Relaxed structures from a DFT study of an N vacancy near the interface of amorphous Al2O3 on amorphous Si3N4

They can include metastable forms and reference structures, such as a clean host or a free molecule. Learned potentials proposed many of the starting structures, and made any amorphous part.

A periodic cell (Al52N71O78Si54, charge -2, net moment 1 μB), relaxed in r2SCAN:
255
Lattice="11 0 0 0 11 0 0 0 22.616" pbc="T T T"
Si 5.87 1.157 0.241
N 6.633 2.708 0.233
O 0.129 4.774 0.222
Si 0.885 6.241 0.154
N 4.535 4.862 0.266
N 10.744 1.966 0.361
N 0.13 10.268 0.411
O 0.01 7.565 0.509
Si 10.124 8.942 0.728
Al 2.006 9.912 0.714
N 2.298 3.249 0.77
Si 6.005 4.223 0.769
Si 3.204 1.77 1.05
Al 8.805 2.409 0.979
O 8.601 0.612 1.108
N 2.006 0.635 1.236
N 2.215 6.066 1.177
Si 3.154 4.639 1.278
Si 3.333 7.346 1.406
N 6.893 9.157 1.416
Si 0.349 0.718 1.46
N 8.798 6.125 1.713
N 6.086 0.591 1.822
N 2.503 8.713 1.986
Si 7.536 10.723 2.024
N 6.432 4.703 2.343
N 9.479 9.104 2.263
N 4.712 7.014 2.397
N 4.043 1.891 2.543
Si 5.882 8.362 2.571
N 8.825 3.228 2.684
Si 8.145 4.815 2.68
Si 8.725 7.584 2.72
N 3.668 4.495 2.968
Si 4.893 0.409 3.061
N 10.934 0.473 3.062
Si 5.086 5.467 3.18
N 4.827 9.59 3.152
N 7.133 7.521 3.417
Si 3.172 9.308 3.454
Si 3.357 2.94 3.723
Si 9.779 10.278 3.671
N 8.1 10.839 3.673
N 2.835 10.961 3.91
N 1.68 2.506 3.994
Si 1.3 0.832 4.083
N 0.322 4.939 4.123
N 9.652 7.391 4.123
Si 8.836 3.133 4.44
N 8.412 5.077 4.434
N 5.602 0.735 4.564
Si 10.136 5.869 4.705
N 5.658 5.646 4.801
Si 7.18 6.46 4.778
Si 7.206 0.46 5.013
Si 0.673 3.569 4.964
N 2.678 8.747 5.052
N 7.62 2.271 5.287
N 4.015 2.805 5.343
N 10.205 2.768 5.466
N 1.032 0.054 5.63
Si 2.641 10.439 5.614
Si 9.357 7.979 5.765
Si 4.861 1.394 5.908
N 7.584 7.434 6.094
Si 10.588 10.134 6.07
N 10.11 6.509 6.298
Si 5.143 5.549 6.434
Si 2.825 7.786 6.429
N 7.149 10.279 6.356
N 1.457 3.693 6.499
N 3.755 0.284 6.601
Si 3.131 3.431 6.685
N 4.518 7.239 6.683
Si 7.144 2.954 6.827
N 9.598 0.406 6.879
N 3.727 4.952 7.04
Si 9.978 2.059 7.122
Si 7.09 8.655 7.139
N 6.016 1.676 7.19
N 1.727 6.689 7.215
N 6.261 4.452 7.296
Si 0.058 6.435 7.627
N 0.283 9.389 7.604
Si 8.267 10.672 7.596
N 3.035 8.984 7.738
N 8.61 2.883 7.813
N 8.541 8.999 7.983
N 3.455 2.507 8.107
Si 0.834 3.842 8.119
Si 3.485 0.813 8.215
Si 2.841 5.82 8.226
Si 4.404 8.019 8.195
N 0.208 2.288 8.425
N 10.688 4.993 8.541
N 5.998 8.48 8.539
Si 1.679 9.639 8.567
Si 10.055 8.826 8.672
N 2.011 0.289 8.816
Si 6.227 1.21 8.855
N 2.104 4.546 9.042
N 10.517 7.292 9.028
N 7.59 0.182 9.086
Si 6.05 4.193 9.089
N 4.74 0.527 9.387
N 3.671 6.906 9.351
Si 8.296 3.321 9.485
N 6.683 2.662 9.573
Si 3.242 3.415 9.575
Si 1.146 1.5 9.676
N 7.51 4.936 9.681
N 4.615 4.337 9.994
Si 10.684 5.951 10.004
N 9.881 9.781 10.031
N 1.524 9.126 10.22
Si 6.05 8.448 10.273
Si 8.334 10.344 10.421
N 2.303 2.444 10.614
Al 2.962 8.105 10.7
N 9.344 3.023 10.81
O 6.049 6.792 10.777
N 4.576 9.127 10.854
Si 4.518 10.859 10.944
N 0.259 0.828 10.994
Al 4.492 5.825 11.03
Si 7.69 5.969 11.002
Si 0.278 10.046 10.964
O 9.424 5.746 11.075
O 0.891 5.994 11.062
N 7.359 9.092 11.132
Si 9.824 1.593 11.607
N 8.654 0.397 11.708
O 3.195 0.131 11.91
O 3.371 6.906 11.964
N 5.652 0.404 12.116
Al 9.283 4.254 12.19
Al 2.624 1.767 12.301
O 7.622 4.958 12.472
O 0.058 9.582 12.46
O 4.912 5.179 12.813
Al 1.004 5.784 12.776
Al 7.331 0.248 12.88
Al 7.354 8.324 12.852
O 3.992 2.742 13.088
O 9.896 2.275 13.216
O 10.595 4.706 13.233
Al 5.337 1.711 13.421
O 1.986 4.388 13.355
Al 4.797 10.156 13.389
Al 4.296 7.211 13.477
O 6.148 7.217 13.506
O 1.454 1.685 13.725
Al 9.942 9.726 13.7
Al 6.488 5.464 13.796
O 1.155 7.157 13.759
O 8.911 8.251 13.779
O 6.651 9.769 13.848
O 7.066 1.72 13.939
Al 0.556 3.308 13.878
Al 3.671 4.372 13.934
O 3.931 8.82 13.956
O 8.751 10.886 14.273
O 4.495 0.52 14.468
Al 8.818 1.711 14.791
O 3.798 6.136 14.797
O 0.269 9.852 14.915
Al 1.009 0.52 15.041
Al 0.88 8.195 15.036
O 7.875 5.962 15.096
O 5.96 4.271 15.164
Al 8.825 7.413 15.376
O 8.746 3.403 15.502
Al 7.48 10.232 15.52
O 10.525 1.258 15.71
O 0.538 3.574 15.667
O 3.388 3.652 15.664
O 10.526 7.387 15.974
O 2.349 0.123 16.109
Al 4.274 0.236 16.182
Al 7.48 4.562 16.172
Al 3.101 6.76 16.243
O 2.191 8.274 16.221
O 8.116 8.754 16.323
O 8.188 0.859 16.428
O 6.055 10.665 16.439
Al 4.953 3.453 16.496
Al 10.068 3.559 16.644
O 1.757 5.674 16.608
Al 1.96 3.92 16.658
O 4.907 1.746 16.859
Al 0.169 6.28 17.19
Al 9.918 0.801 17.334
Al 6.646 1.3 17.266
Al 2.34 9.721 17.266
O 6.844 3.18 17.367
O 9.796 5.168 17.36
O 6.814 5.664 17.57
O 4.167 6.819 17.647
O 3.997 10.101 17.587
O 9.61 2.48 17.981
O 9.6 10.173 18.027
O 4.576 4.144 18.096
Al 5.867 6.969 18.221
Al 8.232 8.953 18.198
O 0.505 0.804 18.338
O 1.504 3.425 18.296
O 6.378 8.605 18.295
O 1.362 9.277 18.615
Al 5.445 10.109 18.611
Al 6.334 4.31 18.738
O 6.718 0.411 18.835
O 0.819 6.45 18.81
O 8.978 7.438 18.818
Al 3.676 6.241 19.292
Al 10.987 10.292 19.264
Al 1.493 1.92 19.389
Al 9.19 5.775 19.393
Al 9.227 3.153 19.533
O 7.927 4.472 19.616
O 3.286 1.804 19.674
Al 4.036 3.385 19.661
O 10.353 4.482 19.79
O 5.382 6.179 19.842
Al 1.111 4.827 19.915
Al 1.281 7.837 19.864
O 2.957 4.81 19.967
O 3.101 7.739 19.986
O 8.033 9.472 20.031
O 4.55 10.185 20.146
O 5.717 3.444 20.209
Al 7.905 0.302 20.295
O 9.805 0.284 20.418
O 8.132 2.102 20.399
O 10.863 8.795 20.397
Al 9.207 8.206 20.6
O 1.421 0.551 20.682
Al 3.352 0.369 20.95
O 1.077 3.172 20.899
O 9.093 6.476 21.099
Al 7.246 3.442 21.241
O 1.153 6.351 21.16
Al 4.129 8.725 21.157
O 5.945 8.124 21.46
Al 10.945 0.544 21.671
O 6.772 0.073 21.796
Al 5.351 6.361 21.849
O 2.888 9.78 21.852
O 6.854 5.308 22.231
Al 7.057 9.262 22.231
O 8.799 3.794 22.308
O 8.864 8.822 22.273
N 4.231 1.24 22.38
O 3.947 7.471 22.48
Si 0.806 3.287 22.551
Al 8.732 5.55 22.57

A periodic cell (Al52N71O78Si54, charge -1), relaxed in r2SCAN:
255
Lattice="11 0 0 0 11 0 0 0 22.616" pbc="T T T"
Si 5.868 1.147 0.237
N 6.636 2.698 0.23
O 0.129 4.769 0.216
Si 0.887 6.235 0.153
N 4.537 4.853 0.269
N 10.743 1.958 0.356
N 0.132 10.26 0.409
O 0.012 7.557 0.509
Si 10.127 8.933 0.725
Al 2.007 9.899 0.72
N 2.297 3.238 0.769
Si 6.008 4.212 0.768
Al 8.804 2.394 0.966
O 8.604 0.595 1.104
Si 3.202 1.759 1.051
N 2.004 0.625 1.243
N 2.217 6.055 1.176
Si 3.154 4.627 1.277
Si 3.335 7.333 1.409
N 6.895 9.137 1.409
Si 0.345 0.709 1.454
N 8.804 6.108 1.711
N 6.09 0.575 1.816
N 2.504 8.697 1.995
Si 7.538 10.703 2.012
N 6.44 4.687 2.342
N 9.486 9.085 2.263
N 4.718 6.999 2.399
N 4.046 1.874 2.545
Si 5.889 8.344 2.569
N 8.833 3.207 2.675
Si 8.155 4.795 2.674
Si 8.733 7.565 2.717
N 3.673 4.48 2.97
Si 4.899 0.391 3.05
N 10.926 0.466 3.056
Si 5.093 5.451 3.175
N 4.833 9.573 3.15
N 7.143 7.507 3.422
Si 3.181 9.287 3.458
Si 3.365 2.926 3.723
Si 9.78 10.261 3.66
N 8.098 10.806 3.665
N 2.829 10.941 3.899
N 1.691 2.49 4.006
Si 1.297 0.821 4.066
N 0.339 4.912 4.117
N 9.666 7.363 4.117
Si 8.849 3.104 4.425
N 8.426 5.05 4.432
N 5.599 0.702 4.563
Si 10.155 5.843 4.697
N 5.667 5.63 4.798
Si 7.196 6.434 4.773
Si 7.205 0.419 5
Si 0.684 3.552 4.972
N 2.703 8.739 5.082
N 7.635 2.223 5.264
N 4.018 2.787 5.352
N 10.216 2.744 5.465
N 1.03 0.052 5.618
Si 2.633 10.439 5.592
Si 9.393 7.949 5.756
Si 4.855 1.363 5.9
Si 10.605 10.11 6.05
N 7.621 7.386 6.101
N 10.165 6.491 6.289
Si 5.153 5.511 6.424
N 7.166 10.235 6.354
N 1.456 3.69 6.522
Si 2.869 7.784 6.463
N 3.741 0.265 6.599
Si 3.133 3.413 6.694
N 4.559 7.212 6.707
Si 7.152 2.887 6.794
N 9.62 0.369 6.884
Si 10.001 2.022 7.106
N 3.742 4.929 7.063
Si 7.131 8.611 7.133
N 6.025 1.614 7.178
N 6.247 4.365 7.256
N 1.77 6.686 7.26
Si 0.093 6.429 7.633
N 0.335 9.368 7.59
Si 8.285 10.637 7.591
N 8.612 2.809 7.792
N 3.098 8.951 7.8
N 8.575 8.97 7.979
N 3.471 2.488 8.12
Si 0.825 3.843 8.146
Si 3.481 0.791 8.21
Si 4.464 7.978 8.224
Si 2.87 5.797 8.256
N 0.209 2.279 8.44
N 10.668 4.992 8.56
N 6.067 8.418 8.57
Si 10.094 8.834 8.649
Si 1.715 9.614 8.578
N 2.011 0.271 8.82
Si 6.23 1.133 8.836
Si 6.02 4.08 9.025
N 10.552 7.306 9.016
N 7.593 0.115 9.094
N 2.109 4.535 9.076
N 4.738 0.466 9.37
Si 8.289 3.229 9.443
N 3.751 6.863 9.395
N 7.506 4.827 9.55
N 6.676 2.577 9.569
Si 3.248 3.391 9.588
Si 1.155 1.484 9.675
N 4.641 4.301 10
Si 10.587 5.976 10.001
N 9.924 9.797 10.008
N 1.568 9.119 10.247
Si 6.15 8.435 10.291
Si 8.377 10.322 10.434
N 2.325 2.403 10.62
Al 3.024 8.11 10.698
N 9.336 3.052 10.799
O 6.262 6.732 10.845
Si 7.614 5.711 10.906
N 4.669 9.095 10.888
Si 4.566 10.841 10.941
N 0.275 0.827 11.013
Al 4.521 5.797 11.042
Si 0.302 10.033 10.974
O 0.75 5.945 11.095
O 9.239 5.958 11.053
N 7.455 9.028 11.187
Si 9.833 1.602 11.582
N 8.661 0.41 11.701
O 3.25 0.081 11.968
O 3.405 6.906 11.962
N 5.667 0.449 12.108
Al 2.622 1.743 12.311
Al 9.255 4.148 12.299
O 7.588 4.947 12.441
O 0.028 9.566 12.458
O 4.931 5.165 12.805
Al 0.956 5.817 12.797
Al 7.336 0.317 12.89
Al 7.279 8.473 12.973
O 3.964 2.766 13.071
O 9.847 2.363 13.181
O 10.551 4.755 13.27
Al 5.338 1.772 13.415
O 1.963 4.431 13.357
Al 4.687 10.257 13.37
O 6.139 7.247 13.477
Al 4.276 7.274 13.484
O 1.424 1.704 13.717
O 1.166 7.203 13.745
Al 9.923 9.75 13.705
Al 6.462 5.492 13.817
O 8.867 8.285 13.792
O 7.071 1.794 13.921
Al 0.566 3.351 13.893
Al 3.655 4.398 13.93
O 6.605 9.865 13.889
O 3.914 8.876 13.959
O 8.735 10.929 14.266
O 4.481 0.603 14.479
Al 8.797 1.743 14.824
O 3.805 6.17 14.782
O 0.252 9.881 14.911
Al 0.874 8.225 15.035
Al 0.99 0.547 15.054
O 7.859 5.985 15.071
O 5.954 4.295 15.165
Al 8.813 7.435 15.39
O 8.743 3.438 15.502
Al 7.466 10.283 15.553
O 10.499 1.285 15.704
O 0.54 3.586 15.674
O 3.386 3.684 15.657
O 10.519 7.41 15.962
O 2.338 0.144 16.103
Al 4.262 0.278 16.195
Al 7.473 4.591 16.183
Al 3.095 6.782 16.238
O 2.189 8.299 16.212
O 8.101 8.784 16.323
O 8.166 0.893 16.432
Al 4.947 3.485 16.509
O 6.034 10.709 16.454
O 1.748 5.697 16.588
Al 10.066 3.586 16.653
Al 1.963 3.943 16.666
O 4.885 1.782 16.887
Al 0.165 6.307 17.191
Al 9.915 0.824 17.346
Al 6.626 1.338 17.295
O 9.787 5.198 17.344
Al 2.336 9.741 17.267
O 6.825 3.217 17.371
O 6.813 5.697 17.556
O 4.163 6.839 17.636
O 3.986 10.133 17.591
O 9.602 2.502 17.98
O 9.593 10.192 18.022
O 4.556 4.181 18.102
Al 5.862 6.997 18.211
Al 8.227 8.97 18.209
O 0.502 0.818 18.329
O 1.503 3.439 18.294
O 6.372 8.631 18.29
O 1.361 9.285 18.611
Al 5.435 10.129 18.617
O 6.712 0.426 18.845
Al 6.315 4.362 18.757
O 0.83 6.46 18.804
O 8.98 7.451 18.811
Al 3.682 6.229 19.279
Al 10.989 10.301 19.264
Al 1.49 1.929 19.393
Al 9.183 5.79 19.397
Al 9.224 3.168 19.54
O 7.922 4.487 19.612
O 3.281 1.807 19.677
Al 4.03 3.387 19.667
O 10.352 4.498 19.777
O 5.398 6.164 19.815
Al 1.11 4.837 19.919
Al 1.29 7.842 19.866
O 2.955 4.813 19.98
O 3.111 7.73 19.981
O 8.033 9.476 20.034
O 5.713 3.449 20.205
O 4.544 10.185 20.151
Al 7.904 0.307 20.3
O 9.803 0.288 20.413
O 8.13 2.108 20.392
O 10.867 8.8 20.393
Al 9.213 8.213 20.601
O 1.415 0.544 20.672
O 1.066 3.17 20.892
Al 3.345 0.364 20.951
O 9.09 6.482 21.098
Al 7.24 3.441 21.238
O 1.152 6.354 21.158
Al 4.127 8.719 21.157
O 5.943 8.113 21.447
Al 10.944 0.536 21.669
O 6.771 0.066 21.795
Al 5.352 6.356 21.856
O 2.88 9.77 21.853
O 6.854 5.3 22.229
Al 7.056 9.252 22.222
O 8.801 3.788 22.297
O 8.866 8.821 22.271
N 4.229 1.231 22.381
Si 0.804 3.28 22.548
O 3.952 7.467 22.485
Al 8.736 5.543 22.565

A periodic cell (Al52N71O78Si54, charge +1), relaxed in r2SCAN:
255
Lattice="11 0 0 0 11 0 0 0 22.616" pbc="T T T"
Al 8.754 5.575 0.017
Si 0.895 6.238 0.132
Si 5.882 1.171 0.238
N 6.664 2.714 0.237
O 0.12 4.784 0.232
N 4.554 4.868 0.257
N 10.742 1.964 0.397
O 0.028 7.553 0.521
N 0.142 10.268 0.456
N 2.298 3.255 0.736
Al 2.022 9.937 0.737
Si 6.026 4.235 0.758
Si 10.17 8.922 0.783
Si 3.196 1.784 1.043
Al 8.814 2.415 0.971
O 8.648 0.604 1.162
Si 3.158 4.642 1.236
N 2.221 6.066 1.158
N 1.996 0.656 1.312
Si 3.324 7.349 1.396
Si 0.328 0.707 1.498
N 6.983 9.142 1.47
N 6.111 0.594 1.824
N 8.815 6.157 1.799
N 2.49 8.71 2.002
Si 7.553 10.736 2.039
N 6.441 4.705 2.345
N 4.708 7.026 2.391
N 9.61 9.027 2.378
N 4.056 1.918 2.529
Si 5.871 8.369 2.567
N 8.849 3.234 2.688
Si 8.148 4.81 2.689
Si 8.668 7.612 2.795
N 3.657 4.513 2.936
Si 4.886 0.429 3.027
N 10.962 0.414 3.138
Si 5.067 5.464 3.141
N 4.83 9.609 3.127
Si 3.181 9.316 3.439
N 7.074 7.528 3.473
Si 3.376 2.98 3.697
Si 9.81 10.21 3.712
N 8.156 10.803 3.702
N 2.87 10.991 3.88
Si 1.37 0.918 4.029
N 1.685 2.592 3.953
N 0.347 5.038 4.161
N 9.466 7.45 4.338
Si 8.858 3.128 4.424
N 5.603 0.762 4.525
N 8.404 5.065 4.454
Si 10.114 5.897 4.735
Si 7.101 6.375 4.74
N 5.605 5.573 4.781
Si 7.194 0.479 4.954
Si 0.697 3.64 4.969
N 2.708 8.811 5.088
N 7.662 2.235 5.268
N 3.996 2.802 5.343
N 10.231 2.819 5.461
Si 2.719 10.515 5.569
N 1.182 0.306 5.657
Si 4.876 1.406 5.883
Si 9.049 7.686 6.006
Si 10.838 10.417 6.117
N 7.384 7.251 6.175
N 7.113 10.225 6.259
Si 5.169 5.505 6.433
N 10.092 6.44 6.384
Si 2.905 7.818 6.446
N 1.454 3.74 6.534
N 3.826 0.265 6.603
Si 3.131 3.436 6.693
N 4.605 7.243 6.697
Si 7.17 2.906 6.802
N 9.658 0.461 6.868
Si 6.939 8.638 7.036
N 6.063 1.61 7.149
Si 10.019 2.129 7.114
N 3.752 4.949 7.061
N 1.797 6.704 7.223
N 6.25 4.353 7.271
N 8.805 8.873 7.401
N 0.404 9.41 7.448
Si 8.316 10.621 7.412
Si 0.152 6.397 7.638
N 8.627 2.857 7.797
N 3.147 8.959 7.793
N 3.485 2.501 8.109
Si 3.517 0.805 8.204
Si 0.841 3.868 8.181
Si 4.49 7.975 8.243
Si 2.887 5.806 8.251
N 0.223 2.301 8.435
Si 10.166 8.837 8.49
Si 1.777 9.63 8.544
N 10.689 5.015 8.607
N 6.116 8.425 8.571
N 2.024 0.285 8.772
Si 6.257 1.069 8.787
N 10.629 7.356 8.946
N 7.589 10.939 8.931
Si 6.035 4.021 9.052
N 2.133 4.555 9.088
N 4.761 0.449 9.358
N 3.77 6.853 9.377
Si 8.308 3.225 9.466
N 6.723 2.495 9.553
Si 3.252 3.387 9.592
N 7.5 4.78 9.591
Si 1.16 1.475 9.662
N 9.864 9.795 9.809
N 4.66 4.26 10.018
Si 10.564 6.066 10.007
N 1.545 9.104 10.175
Si 6.147 8.407 10.311
Si 8.349 10.294 10.365
N 2.304 2.404 10.607
Al 3.007 8.081 10.693
N 9.365 3.062 10.805
O 6.267 6.714 10.83
N 4.651 9.068 10.834
N 0.24 0.765 10.942
Si 7.654 5.72 10.91
O 9.184 6.229 10.938
Si 0.232 9.984 10.867
Si 4.555 10.815 10.939
Al 4.554 5.762 11.059
O 0.732 6.026 11.089
N 7.459 9.021 11.174
Si 9.821 1.567 11.526
N 8.603 0.428 11.572
O 3.215 0.086 11.885
O 3.421 6.874 11.946
N 5.66 0.389 12.115
Al 2.657 1.736 12.288
O 10.835 9.439 12.287
Al 9.222 3.951 12.441
O 7.67 4.949 12.443
O 4.977 5.149 12.806
Al 0.957 5.81 12.779
Al 7.359 0.286 12.853
Al 7.323 8.439 12.975
O 9.798 2.272 13.15
O 3.991 2.75 13.059
O 10.588 4.674 13.226
O 2.017 4.452 13.334
Al 5.351 1.738 13.412
Al 4.783 10.209 13.424
Al 4.302 7.241 13.474
O 6.168 7.227 13.457
O 1.44 1.699 13.674
O 1.164 7.191 13.73
Al 9.951 9.679 13.687
Al 6.509 5.482 13.832
O 8.882 8.239 13.817
O 7.091 1.76 13.881
Al 0.677 3.361 13.892
Al 3.701 4.391 13.938
O 3.926 8.848 13.913
O 6.631 9.829 13.891
O 8.763 10.885 14.197
O 4.494 0.576 14.48
Al 8.822 1.687 14.8
O 3.842 6.157 14.788
O 0.34 9.867 14.781
Al 1.027 0.536 15.024
Al 0.923 8.208 15.033
O 7.884 5.971 15.079
O 5.994 4.279 15.169
O 8.767 3.402 15.434
Al 8.844 7.413 15.424
Al 7.492 10.25 15.556
O 10.523 1.234 15.684
O 0.599 3.531 15.66
O 3.415 3.671 15.654
O 10.558 7.44 15.975
O 2.355 0.14 16.103
Al 4.283 0.275 16.206
Al 7.526 4.578 16.195
Al 3.125 6.765 16.249
O 2.237 8.296 16.206
O 8.128 8.767 16.347
O 8.191 0.858 16.395
Al 4.979 3.479 16.502
O 6.055 10.684 16.45
Al 10.094 3.563 16.587
O 1.764 5.683 16.559
Al 1.996 3.935 16.677
O 4.934 1.777 16.872
O 9.803 5.178 17.225
Al 0.179 6.287 17.175
Al 9.943 0.813 17.341
Al 6.663 1.32 17.282
Al 2.36 9.736 17.272
O 6.89 3.2 17.378
O 6.829 5.687 17.576
O 4.003 10.144 17.609
O 4.175 6.827 17.661
O 9.617 2.502 17.934
O 4.594 4.157 18.102
O 9.594 10.2 18.051
Al 5.874 6.987 18.235
Al 8.238 8.966 18.242
O 1.513 3.456 18.309
O 6.392 8.624 18.321
O 0.509 0.83 18.353
O 1.357 9.292 18.599
Al 5.457 10.129 18.63
Al 6.344 4.331 18.747
O 6.753 0.419 18.842
O 0.874 6.462 18.777
O 8.998 7.454 18.863
Al 3.679 6.264 19.316
Al 0.001 10.311 19.279
Al 1.496 1.94 19.413
Al 9.237 3.191 19.482
Al 9.158 5.825 19.508
O 7.927 4.505 19.645
O 3.289 1.828 19.696
Al 4.053 3.402 19.676
O 10.35 4.538 19.732
Al 1.294 7.85 19.848
Al 1.122 4.839 19.879
O 5.391 6.204 19.861
O 2.969 4.821 19.981
O 3.109 7.77 19.999
O 8.043 9.479 20.092
O 5.738 3.456 20.219
O 4.569 10.207 20.166
Al 7.934 0.323 20.307
O 9.819 0.281 20.445
O 8.178 2.131 20.389
O 10.895 8.816 20.418
O 1.432 0.562 20.706
Al 9.244 8.247 20.655
O 1.024 3.181 20.889
Al 3.365 0.386 20.952
O 1.143 6.351 21.139
Al 7.278 3.455 21.239
O 9.103 6.519 21.175
Al 4.139 8.749 21.173
O 5.96 8.149 21.508
Al 10.958 0.54 21.695
O 6.802 0.094 21.823
Al 5.37 6.384 21.852
O 2.911 9.81 21.886
Al 7.096 9.28 22.245
O 8.812 3.824 22.342
O 6.879 5.341 22.267
O 8.902 8.847 22.341
N 4.238 1.243 22.399
Si 0.788 3.294 22.547
O 3.949 7.485 22.483
